Benchmark for ZrRhSi (Pnma)

### Superconducting temperature
| source | value | notes |
|---|---|---|
| r2SCAN, by Allen and Dynes formula | 3.1 K | calculated |
| r2SCAN | 2.7 K | calculated |
| r2SCAN, by McMillan's formula | 3 K | calculated |
| lab | 10.5 K | Co2P type |

### Band gap
| source | value | notes |
|---|---|---|
| PBEsol+DMFT | 0.00 eV | calculated |
| r2SCAN | 0.00 eV | calculated |
| HLE17 | 0.00 eV | calculated |
| PBEsol | 0.00 eV | calculated |
| LDA | 0.00 eV | calculated |
| SCAN | 0.00 eV | calculated |
| lab | 0 eV | Co2P type, a metal, no gap |